{"compound": "clean (10-10) surface of AlN", "system": "N atom (in C4H13N2Si; bonded to 2 C and Si, and to Al of the surface) of reacted SiH(NMe2)3 (split into C4H13N2Si (on Al and N) and C2H6N (on Al)), at a coverage of 1.08/nm²", "method": "r²SCAN ΔSCF on r²SCAN+rVV10 geometries", "remark": "not checked against measurements; other products may be lower", "N 1s binding energy shift with respect to N bound to 2 C and one Si in gaseous tris(dimethylamino)silane [eV]": 0.61, "N 1s core-electron binding-energy shift excluding final-state relaxation, relative to N coordinated by 2 C and Si in gas-phase SiH(NMe₂)₃ [eV]": 2.00, "final-state (screening) part of the N 1s shift (relative to N bonded to 2 C and Si in gaseous SiH(NMe2)3) [eV]": -1.39}
{"compound": "amorphous SiO2 with a monoclinic HfO2(001) overlayer", "system": "Si atom (bonded to 3 O at 1.58 to 1.65 Å and 1 Si at 2.30 Å; 1.6 Å from the defect's centre; 2.1 Å into the amorphous SiO2 from the interface) at an O vacancy (charge 0; 3.5 Å into the amorphous SiO2 from the interface) in a stack", "method": "HSE06 ΔSCF", "remark": "atoms' shifts narrowly missed their lab check; one small model of the interface; the frozen core made Si's shifts 12% too large in test molecules", "Si 2p core-level shift relative to the same atom in the defect-free structure [eV]": -0.58}
{"compound": "single Al atom on freestanding 1T-TiS2 monolayer with two S vacancies at nearest sites on opposite faces", "method": "RPBE on r²SCAN+rVV10 geometries", "remark": "not checked against measurements; the empty opening is metastable; assumes that the spin changes freely", "through-plane migration barrier across the sheet from the landing site [eV]": 1.45}
{"compound": "(Ca, Hf)-codoped Al0.75Sc0.25N in the rocksalt structure (2.08% and 2.08% of cation sites, respectively)", "system": "fully relaxed, single Al34Sc12HfCaN48 SQS", "method": "LDA", "remark": "the same calculation in r2SCAN+rVV10 missed its lab check", "energy referenced to the wurtzite polymorph [meV per formula unit]": 59.4}
{"compound": "gaseous RhH2(C2H4)Cp", "method": "ωB97X-D3(BJ)", "total dipole moment [D]": 1.39}
{"compound": "hydroxylated (-111) face of monoclinic-phase HfO2 bearing 2.3 terminal and 2.3 bridging OH groups per square nanometer", "system": "surface O atom (bonded to Hf, and to Zr of the adsorbate; accepting an H bond from N, accepting an H bond from O; level with the adsorbate-free surface's top heavy atom) beside reacted Zr(NMe2)4 (split into C6H18N3Zr (on Hf and O) and C2H7N (with H from the slab, with no bond to the surface)), at a coverage of 0.76/nm²", "method": "PBEsol ΔSCF on r²SCAN+rVV10 geometries", "remark": "its lab check passed, but had no case like this; other products may be lower", "BE(O 1s) relative to E_vac of the surface prior to adsorption (single-line experimental calibration) [eV]": 535.09, "O 1s CLS relative to the substrate component [eV]": -0.25}
{"compound": "beta-Si3N4", "space_group": "P63/m", "system": "Ge on N's site, charge -2, spin 1/2, on the N site with 3 Si at a mean 1.74 Å, about Cs symmetry, nucleus: Si with 4 N at 1.72 to 1.74 Å, 4.54 Å from the atom with the most spin", "method": "PBEsol on HSE06 geometries", "remark": "this charge is never the stable one", "atomic spin population (Voronoi partitioning) [electrons]": 0.020}
{"compound": "ionizing electron–Pt(C2H4)(CO)2 collision producing Pt(CO)2 + C2H4⁺ + 2e in the gas phase", "method": "ωB97M-V//ωB97X-D3(BJ)", "remark": "not checked against measurements", "minimum energy thermochemically required for the reaction at 0 K [eV]": 11.36}